First-principles data

crystal, case, method, remark, equilibrium length of the newly formed H-Zr bond in the optimized product structure [Å]
surface-fluorinated monoclinic ZrO₂(1̄11) (F coverage: 18.0 atoms/nm²), "ligand transfer F* + AlH(CH3)2 → H* + AlF(CH3)2, which hands H to a top Zr atom (originally bonded to 5 F and 3 O), cell area 1.33 nm²", r2SCAN+rVV10, "the product has a lower form; the starting site has a lower form; the surface is metastable, as it has a lower form", 2.06